First-principles data

RuO(C₆H₆)* → RuO* + C₆H₆* on Ru(101̄1)
functional: rev-vdW-DF2
remark: close to its periodic image, so may depend on the cell's size
d(Ru–C) at the transition state for the bond being cleaved: 2.58 angstrom
rigid-slab imaginary frequency at the first-order saddle point, given as a positive number: 77 1/cm
Bader charge on the adsorbate in the transition state (net): -1.04 e
zero-point energy correction to the forward activation energy: -0.02 eV